DFT results

Zn4CdTe4S [Imm2, no. 44] (absolute temperature 300 K) was studied in r2SCAN+rVV10, where its grain-interior phonon thermal conductivity parallel to a at 100 nm grain size equals 4.7 W m⁻¹ K⁻¹, its intragranular κ_lat along the b axis (grain size 100 nm) equals 2.9 W m⁻¹ K⁻¹ and its κL ∥ c (within one 100 nm grain) equals 3.4 W m⁻¹ K⁻¹.

CuSbTe2 [Pnma, no. 62] (absolute temperature 300 K) was studied in r2SCAN+rVV10, where its grain-interior phonon thermal conductivity parallel to a at 100 nm grain size equals 0.94 W m⁻¹ K⁻¹, its intragranular κ_lat along the b axis (grain size 100 nm) equals 1.5 W m⁻¹ K⁻¹ and its κL ∥ c (within one 100 nm grain) equals 0.58 W m⁻¹ K⁻¹.

HfCr3Cu2Se8 [R-3m, no. 166] (absolute temperature 300 K) was studied in DFT (r2SCAN) (remark: metallic, and in good metals electrons carry most of the heat; the lattice part leaves out scattering by electrons, so may be too high), where its grain-interior phonon thermal conductivity parallel to a at 100 nm grain size equals 2.7 W m⁻¹ K⁻¹, its intragranular κ_lat along the b axis (grain size 100 nm) equals 2.7 W m⁻¹ K⁻¹ and its κL ∥ c (within one 100 nm grain) equals 2.1 W m⁻¹ K⁻¹.

NiMgGeO4 [Imma, no. 74] (absolute temperature 300 K) was studied in r2SCAN+U, where its grain-interior phonon thermal conductivity parallel to a at 100 nm grain size equals 13 W m⁻¹ K⁻¹, its intragranular κ_lat along the b axis (grain size 100 nm) equals 16 W m⁻¹ K⁻¹ and its κL ∥ c (within one 100 nm grain) equals 13 W m⁻¹ K⁻¹.

CuGdBaTe3 [Cmcm, no. 63] (absolute temperature 300 K) was studied in r2SCAN+rVV10, where its grain-interior phonon thermal conductivity parallel to a at 100 nm grain size equals 1.9 W m⁻¹ K⁻¹, its intragranular κ_lat along the b axis (grain size 100 nm) equals 0.65 W m⁻¹ K⁻¹ and its κL ∥ c (within one 100 nm grain) equals 1.1 W m⁻¹ K⁻¹.

Within DFT (r2SCAN), ZnPd2PtO6 [Cmmm] (at 300 K) is found to have a grain-interior phonon thermal conductivity parallel to a at 100 nm grain size of 8.2 W m⁻¹ K⁻¹, an intragranular κ_lat along the b axis (grain size 100 nm) of 7.8 W m⁻¹ K⁻¹ and a κL ∥ c (within one 100 nm grain) of 12 W m⁻¹ K⁻¹.

Within DFT (r2SCAN), TiHf2O6 [P42/mnm, no. 136] (absolute temperature 300 K) is found to have a grain-interior phonon thermal conductivity parallel to a at 100 nm grain size of 5.0 W m⁻¹ K⁻¹, an intragranular κ_lat along the b axis (grain size 100 nm) of 5.0 W m⁻¹ K⁻¹ and a κL ∥ c (within one 100 nm grain) of 5.4 W m⁻¹ K⁻¹.

Al2MgTeSe3 [P1, no. 1] (absolute temperature 600 K) was studied in r2SCAN+rVV10, where its grain-interior phonon thermal conductivity parallel to a at 100 nm grain size equals 2.0 W m⁻¹ K⁻¹, its intragranular κ_lat along the b axis (grain size 100 nm) equals 2.1 W m⁻¹ K⁻¹ and its κL ∥ c (within one 100 nm grain) equals 2.6 W m⁻¹ K⁻¹.

VF2 [P42/mnm] (at 300 K) was studied in r2SCAN+U, where its grain-interior phonon thermal conductivity parallel to a at 100 nm grain size equals 8.3 W m⁻¹ K⁻¹, its intragranular κ_lat along the b axis (grain size 100 nm) equals 8.3 W m⁻¹ K⁻¹ and its κL ∥ c (within one 100 nm grain) equals 14 W m⁻¹ K⁻¹.

W2Mn2LaSr3O12 [P1, no. 1] (absolute temperature 300 K) was studied in r2SCAN+U, where its grain-interior phonon thermal conductivity parallel to a at 100 nm grain size equals 2.0 W m⁻¹ K⁻¹, its intragranular κ_lat along the b axis (grain size 100 nm) equals 1.8 W m⁻¹ K⁻¹ and its κL ∥ c (within one 100 nm grain) equals 2.2 W m⁻¹ K⁻¹.

CaPtIrO6 [P-31c] (at 600 K) was studied in DFT (r2SCAN), where its grain-interior phonon thermal conductivity parallel to a at 100 nm grain size equals 6.3 W m⁻¹ K⁻¹, its intragranular κ_lat along the b axis (grain size 100 nm) equals 6.3 W m⁻¹ K⁻¹ and its κL ∥ c (within one 100 nm grain) equals 1.7 W m⁻¹ K⁻¹.

In2FeSe4 [I-42m, no. 121] (absolute temperature 600 K) was studied in r2SCAN+rVV10, where its grain-interior phonon thermal conductivity parallel to a at 100 nm grain size equals 1.7 W m⁻¹ K⁻¹, its intragranular κ_lat along the b axis (grain size 100 nm) equals 1.7 W m⁻¹ K⁻¹ and its κL ∥ c (within one 100 nm grain) equals 1.6 W m⁻¹ K⁻¹.

Within DFT (r2SCAN), BiYO3 [R-3, no. 148] (absolute temperature 300 K) is found to have a grain-interior phonon thermal conductivity parallel to a at 100 nm grain size of 2.5 W m⁻¹ K⁻¹, an intragranular κ_lat along the b axis (grain size 100 nm) of 2.5 W m⁻¹ K⁻¹ and a κL ∥ c (within one 100 nm grain) of 2.2 W m⁻¹ K⁻¹.

IrCa3N3 [Cmcm, no. 63] (absolute temperature 600 K) was studied in DFT (r2SCAN), where its grain-interior phonon thermal conductivity parallel to a at 100 nm grain size equals 2.0 W m⁻¹ K⁻¹, its intragranular κ_lat along the b axis (grain size 100 nm) equals 1.9 W m⁻¹ K⁻¹ and its κL ∥ c (within one 100 nm grain) equals 2.6 W m⁻¹ K⁻¹.

Within DFT (r2SCAN), Ru3Nb2Ge2 [R3m, no. 160] (absolute temperature 300 K) is found to have a grain-interior phonon thermal conductivity parallel to a at 100 nm grain size of 9.5 W m⁻¹ K⁻¹, an intragranular κ_lat along the b axis (grain size 100 nm) of 9.5 W m⁻¹ K⁻¹ and a κL ∥ c (within one 100 nm grain) of 7.6 W m⁻¹ K⁻¹.

Within DFT (r2SCAN), Ca6VN5 [P63/mcm] (at 300 K) is found to have a grain-interior phonon thermal conductivity parallel to a at 100 nm grain size of 2.5 W m⁻¹ K⁻¹, an intragranular κ_lat along the b axis (grain size 100 nm) of 2.5 W m⁻¹ K⁻¹ and a κL ∥ c (within one 100 nm grain) of 3.3 W m⁻¹ K⁻¹.

Ag3LiO2 [Ibam, no. 72] (absolute temperature 300 K) was studied in DFT (r2SCAN), where its grain-interior phonon thermal conductivity parallel to a at 100 nm grain size equals 1.5 W m⁻¹ K⁻¹, its intragranular κ_lat along the b axis (grain size 100 nm) equals 1.4 W m⁻¹ K⁻¹ and its κL ∥ c (within one 100 nm grain) equals 3.8 W m⁻¹ K⁻¹.

ZnHgS2 [I-42d, no. 122] (absolute temperature 300 K) was studied in DFT (r2SCAN), where its grain-interior phonon thermal conductivity parallel to a at 100 nm grain size equals 0.91 W m⁻¹ K⁻¹, its intragranular κ_lat along the b axis (grain size 100 nm) equals 0.91 W m⁻¹ K⁻¹ and its κL ∥ c (within one 100 nm grain) equals 0.89 W m⁻¹ K⁻¹.

Within r2SCAN+U, Cr3O4 [I41/amd] (at 300 K) is found to have a grain-interior phonon thermal conductivity parallel to a at 100 nm grain size of 9.3 W m⁻¹ K⁻¹, an intragranular κ_lat along the b axis (grain size 100 nm) of 9.3 W m⁻¹ K⁻¹ and a κL ∥ c (within one 100 nm grain) of 5.8 W m⁻¹ K⁻¹.

Within DFT (r2SCAN), BaZrSi2O7 [P21/c] (at 300 K) is found to have a grain-interior phonon thermal conductivity parallel to a at 100 nm grain size of 2.3 W m⁻¹ K⁻¹, an intragranular κ_lat along the b axis (grain size 100 nm) of 2.0 W m⁻¹ K⁻¹ and a κL ∥ c (within one 100 nm grain) of 2.3 W m⁻¹ K⁻¹.

Within DFT (r2SCAN), HfEuS3 [Pnma, no. 62] (absolute temperature 600 K) is found to have a grain-interior phonon thermal conductivity parallel to a at 100 nm grain size of 1.2 W m⁻¹ K⁻¹, an intragranular κ_lat along the b axis (grain size 100 nm) of 1.0 W m⁻¹ K⁻¹ and a κL ∥ c (within one 100 nm grain) of 1.0 W m⁻¹ K⁻¹.

ZnRb2GeSe4 [I-42m, no. 121] (absolute temperature 600 K) was studied in r2SCAN+rVV10, where its grain-interior phonon thermal conductivity parallel to a at 100 nm grain size equals 0.52 W m⁻¹ K⁻¹, its intragranular κ_lat along the b axis (grain size 100 nm) equals 0.52 W m⁻¹ K⁻¹ and its κL ∥ c (within one 100 nm grain) equals 1.5 W m⁻¹ K⁻¹.

Gd2GeO5 [Pnma, no. 62] (absolute temperature 300 K) was studied in DFT (r2SCAN), where its grain-interior phonon thermal conductivity parallel to a at 100 nm grain size equals 2.8 W m⁻¹ K⁻¹, its intragranular κ_lat along the b axis (grain size 100 nm) equals 5.3 W m⁻¹ K⁻¹ and its κL ∥ c (within one 100 nm grain) equals 2.5 W m⁻¹ K⁻¹.

Within r2SCAN+U, Ni2CrTi3P6O24 [R3, no. 146] (absolute temperature 300 K) is found to have a grain-interior phonon thermal conductivity parallel to a at 100 nm grain size of 2.5 W m⁻¹ K⁻¹, an intragranular κ_lat along the b axis (grain size 100 nm) of 2.5 W m⁻¹ K⁻¹ and a κL ∥ c (within one 100 nm grain) of 2.4 W m⁻¹ K⁻¹.

Within DFT (r2SCAN), Ca2SeS [R-3m, no. 166] (absolute temperature 600 K) is found to have a grain-interior phonon thermal conductivity parallel to a at 100 nm grain size of 3.7 W m⁻¹ K⁻¹, an intragranular κ_lat along the b axis (grain size 100 nm) of 3.7 W m⁻¹ K⁻¹ and a κL ∥ c (within one 100 nm grain) of 3.4 W m⁻¹ K⁻¹.

Within DFT (r2SCAN), Cr2S3 [P-31c] (at 600 K) is found to have a grain-interior phonon thermal conductivity parallel to a at 100 nm grain size of 5.1 W m⁻¹ K⁻¹, an intragranular κ_lat along the b axis (grain size 100 nm) of 5.1 W m⁻¹ K⁻¹ and a κL ∥ c (within one 100 nm grain) of 3.2 W m⁻¹ K⁻¹.

PtP2O6 [Pmna, no. 53] (absolute temperature 600 K) was studied in DFT (r2SCAN), where its grain-interior phonon thermal conductivity parallel to a at 100 nm grain size equals 4.2 W m⁻¹ K⁻¹, its intragranular κ_lat along the b axis (grain size 100 nm) equals 8.0 W m⁻¹ K⁻¹ and its κL ∥ c (within one 100 nm grain) equals 4.7 W m⁻¹ K⁻¹.

WFe2O6 [Pbcn, no. 60] (absolute temperature 300 K) was studied in r2SCAN+U, where its grain-interior phonon thermal conductivity parallel to a at 100 nm grain size equals 3.6 W m⁻¹ K⁻¹, its intragranular κ_lat along the b axis (grain size 100 nm) equals 2.2 W m⁻¹ K⁻¹ and its κL ∥ c (within one 100 nm grain) equals 4.5 W m⁻¹ K⁻¹.

Within DFT (r2SCAN), KPr(SO4)2 [P-1] (at 600 K) is found to have a grain-interior phonon thermal conductivity parallel to a at 100 nm grain size of 0.87 W m⁻¹ K⁻¹, an intragranular κ_lat along the b axis (grain size 100 nm) of 0.86 W m⁻¹ K⁻¹ and a κL ∥ c (within one 100 nm grain) of 0.75 W m⁻¹ K⁻¹.

NbHfCrO6 [P42nm, no. 102] (absolute temperature 600 K) was studied in r2SCAN+U, where its grain-interior phonon thermal conductivity parallel to a at 100 nm grain size equals 3.0 W m⁻¹ K⁻¹, its intragranular κ_lat along the b axis (grain size 100 nm) equals 3.0 W m⁻¹ K⁻¹ and its κL ∥ c (within one 100 nm grain) equals 3.3 W m⁻¹ K⁻¹.

Within DFT (r2SCAN), Cu2AsO4Cl [P21/m, no. 11] (absolute temperature 300 K) is found to have a grain-interior phonon thermal conductivity parallel to a at 100 nm grain size of 1.6 W m⁻¹ K⁻¹, an intragranular κ_lat along the b axis (grain size 100 nm) of 2.4 W m⁻¹ K⁻¹ and a κL ∥ c (within one 100 nm grain) of 3.0 W m⁻¹ K⁻¹.

Within DFT (r2SCAN), BaZn(SeO3)2 [P21/c] (at 300 K) is found to have a grain-interior phonon thermal conductivity parallel to a at 100 nm grain size of 0.78 W m⁻¹ K⁻¹, an intragranular κ_lat along the b axis (grain size 100 nm) of 0.47 W m⁻¹ K⁻¹ and a κL ∥ c (within one 100 nm grain) of 0.70 W m⁻¹ K⁻¹.